First-principles data

Within ωB97M-V//r²SCAN+rVV10, the reaction HfH3* + F* → Hf vacancy + HfH3F(g) at a top Hf atom (originally bonded to 6 F) on HfF4(100) facet (surface unit cell of 1.52 nm²) (remark: not checked against measurements) is found to have an E_des(etch product) of 3.75 eV.

Within HSE06-D3(BJ)//r²SCAN+rVV10, the reaction Sc(TMEDA)* + 3 F* → Sc vacancy + ScF3(TMEDA)(g) (TMEDA = tetramethylethylenediamine) at a top Sc atom (originally bonded to 5 F) on (100) ScF3 at the fivefold site (surface unit cell of 1.62 nm²) (remark: not checked against measurements; the vacancy's form may be peculiar to r2SCAN+rVV10) is found to have an E_des(etch product) of 5.63 eV.

Within RPBE//r²SCAN+rVV10, the reaction In(Me2amd)* + 2 F* → In vacancy + InF2(Me2amd)(g) (Me2amd = N,N'-dimethylacetamidinate) at a top In atom (originally bonded to 3 O and 3 F) on fluorine-terminated bixbyite-type In2O3(111) with a F surface density of 3.4 nm⁻² (surface unit cell of 1.78 nm²) (remark: not checked against measurements; a state may be metastable) is found to have an E_des(etch product) of 2.13 eV.

The reaction Al(Me2amd)* + 2 F* → Al vacancy + AlF2(Me2amd)(g) (Me2amd = N,N'-dimethylacetamidinate) at a top Al atom (originally bonded to 3 O and 3 F) on fluorinated (0001)-oriented alpha-phase Al2O3, fluorine areal density 15.3×10¹⁴ cm⁻² (surface unit cell of 1.37 nm²) was studied in rev-vdW-DF2//r²SCAN+rVV10 (remark: not checked against measurements), where its E_des(etch product) equals 1.76 eV.

Within RPBE//r²SCAN+rVV10, the reaction Al(NH2)2* + F* → Al vacancy + AlF(NH2)2(g) at a top Al atom (originally bonded to 5 F) on α-AlF3(01-12), five-coordinated site (surface unit cell of 1.92 nm²) (remark: not checked against measurements) is found to have an E_des(etch product) of 3.38 eV.

Within ωB97M-V//r²SCAN+rVV10, the reaction Mg(acnac)* + Cl* → Mg vacancy + MgCl(acnac)(g) (acnac = 4-iminopent-2-en-2-olate) at a top Mg atom (originally bonded to 5 Cl) on MgCl2(10-14) facet (surface unit cell of 1.56 nm²) (remark: not checked against measurements) is found to have an E_des(etch product) of 2.95 eV.

Within rev-vdW-DF2//r²SCAN+rVV10, the reaction SnCl* + 3 F* → Sn vacancy + SnF3Cl(g) at a top Sn atom (originally bonded to 5 O and 1 F) on fluorine-terminated rutile SnO2(110) at 9.3 F nm⁻² (surface unit cell of 1.29 nm²) (remark: not checked against measurements; sensitive to the slab's thickness) is found to have an E_des(etch product) of 4.53 eV.

Within ωB97M-V//r²SCAN+rVV10, the reaction GaCl3(PMe3)2* + 3 H* (on O) → Ga vacancy holding 3 H + GaCl3(PMe3)2(g) at a top Ga atom (originally bonded to 3 O) on bare (010) face of beta-phase Ga2O3 (surface unit cell of 1.37 nm²) (remark: not checked against measurements; a state may be metastable; the surface is metastable, as it has a lower form) is found to have an E_des(etch product) of 3.17 eV.

Within RPBE//r²SCAN+rVV10, the reaction Hf(CO)2* + 4 F* → Hf vacancy + HfF4(CO)2(g) at a top Hf atom (originally bonded to already come out onto the surface, 6.3 Å from its site, and has 6 F) on F-covered monoclinic HfO2(-111), 18.3 F atoms/nm² (after surface restructuring, in a cell of 1.31 nm²) (remark: not checked against measurements; the surface has many rebuilt forms, and lower ones may exist; the surface is metastable, as it has a lower form) is found to have an E_des(etch product) of 0.19 eV.

Within RPBE//r²SCAN+rVV10, the reaction Ga(HCOO)* + 2 F* → Ga vacancy + GaF2(HCOO)(g) at a top Ga atom (originally bonded to 5 F) on (01-12) GaF3 at the fivefold site (surface unit cell of 2.01 nm²) (remark: not checked against measurements) is found to have an E_des(etch product) of 2.47 eV.

Within RPBE//r²SCAN+rVV10, the reaction Sn(PMe3)* + 4 F* → Sn vacancy + SnF4(PMe3)(g) at a top Sn atom (originally bonded to 6 F) on SnF4(001) (1.65 nm² cell) (remark: not checked against measurements; a state may be metastable) is found to have an E_des(etch product) of 2.08 eV.

Within RPBE//r²SCAN+rVV10, the reaction Hf(HCOO)3* + F* → Hf vacancy + HfF(HCOO)3(g) at a top Hf atom (originally bonded to 5 F and 1 O) on a-HfO2 surface, F surface density 6.7 nm⁻² (surface unit cell of 1.19 nm²) (remark: not checked against measurements; a state may be metastable; one patch of a glass that a learned potential made; the surface is metastable, as it has a lower form) is found to have an E_des(etch product) of 1.93 eV.

Within HSE06-D3(BJ)//r²SCAN+rVV10, the reaction Zn(hfac)2* → Zn vacancy + Zn(hfac)2(g) at a top Zn atom (originally bonded to 4 F and 1 O) on fluorinated wurtzite ZnO(10-10) with 11.9 F/nm² (surface unit cell of 1.34 nm²) (remark: not checked against measurements; a structure isn't fully relaxed; the surface is metastable, as it has a lower form) is found to have an E_des(etch product) of 1.87 eV.

The reaction Ni(C2H5)2* → Ni vacancy + Ni(C2H5)2(g) at a top Ni atom (originally bonded to 5 Cl) on NiCl2(10-14) facet (surface unit cell of 1.44 nm²) was studied in r²SCAN+rVV10 (remark: not checked against measurements; includes a rearrangement of the surface), where its E_des(etch product) equals 2.15 eV.

Within rev-vdW-DF2//r²SCAN+rVV10, the reaction AlH3* → Al vacancy + AlH3(g) at a top Al atom (originally bonded to 4 F and 2 O) on amorphous-phase AlOF (after surface restructuring, in a cell of 1.39 nm²) (remark: not checked against measurements; a state may be metastable; one site of one small amorphous model) is found to have an E_des(etch product) of 2.61 eV.

The reaction Zr(NMe2)* + 3 F* → Zr vacancy + ZrF3(NMe2)(g) at a top Zr atom (originally bonded to 6 F) on (-111)-oriented β-ZrF4 surface (surface unit cell of 1.80 nm²) was studied in RPBE//r²SCAN+rVV10 (remark: not checked against measurements), where its E_des(etch product) equals 0.65 eV.

Within RPBE//r²SCAN+rVV10, the reaction Mg(TMEDA)* + 2 F* → Mg vacancy + MgF2(TMEDA)(g) (TMEDA = tetramethylethylenediamine) at a top Mg atom (originally bonded to 5 F) on MgF2(110) (1.58 nm² cell) (remark: not checked against measurements) is found to have an E_des(etch product) of 2.90 eV.

Within HSE06-D3(BJ)//r²SCAN+rVV10, the reaction YCl2* + F* → Y vacancy + YFCl2(g) at a top Y atom (originally bonded to 3 O and 3 F) on fluorine-terminated bixbyite-type Y2O3(111) with a F surface density of 3.1 nm⁻² (surface unit cell of 1.94 nm²) (remark: not checked against measurements; a state may be metastable) is found to have an E_des(etch product) of 8.76 eV.

Within HSE06-D3(BJ)//r²SCAN+rVV10, the reaction Cu(CH3)* + Cl* → Cu vacancy + CuCl(CH3)(g) at a top Cu atom (originally bonded to 4 Cl) on CuCl2(001) facet (surface unit cell of 1.67 nm²) (remark: not checked against measurements; a lower magnetic state may exist; a state may be metastable; an electron also moves, which the equation doesn't show; its electronic state is in doubt) is found to have an E_des(etch product) of 2.88 eV.

Within rev-vdW-DF2//r²SCAN+rVV10, the reaction TiCl3* + F* → Ti vacancy + TiFCl3(g) at a top Ti atom (originally bonded to 4 O and 2 F) on fluorinated anatase TiO2(101), with 10.3 F per nm² (1.16 nm² cell) (remark: not checked against measurements; a state may be metastable) is found to have an E_des(etch product) of 1.69 eV.

Within rev-vdW-DF2//r²SCAN+rVV10, the reaction La(CH3)3* → La vacancy + La(CH3)3(g) at a top La atom (originally bonded to 8 Cl) on LaCl3(10-10) facet (surface unit cell of 1.96 nm²) (remark: not checked against measurements) is found to have an E_des(etch product) of 3.48 eV.

Within r²SCAN+rVV10, the reaction Li(HCOO)* → Li vacancy + Li(HCOO)(g) at a top Li atom (originally bonded to 5 F) on LiF(100) (1.18 nm² cell) (remark: not checked against measurements) is found to have an E_des(etch product) of 3.15 eV.

The reaction Mg(acnac)2* + 2 H* (on O) → Mg vacancy holding 2 H + Mg(acnac)2(g) (acnac = 4-iminopent-2-en-2-olate) at a top Mg atom (originally bonded to 5 O) on clean (100) surface of MgO (surface unit cell of 1.41 nm²) was studied in HSE06-D3(BJ)//r²SCAN+rVV10 (remark: not checked against measurements), where its E_des(etch product) equals 3.33 eV.

Within RPBE//r²SCAN+rVV10, the reaction HfI* + 3 F* → Hf vacancy + HfF3I(g) at a top Hf atom (originally bonded to 6 F) on HfF4(100) facet (surface unit cell of 1.52 nm²) (remark: not checked against measurements) is found to have an E_des(etch product) of 0.56 eV.